Simulation summary

Task: estimate the derived from the RPA on formation and cohesion (on r2SCAN's orbitals) result for Zr3Se4 (Cmmm, no. 65).
Answer: RPA heat of formation per unit mass 1.669 kJ/g

Q: What does derived from the RPA on formation and cohesion (on r2SCAN's orbitals) give for NbPS (Immm)?
A: The RPA heat of formation per unit mass is 1.740 kJ/g.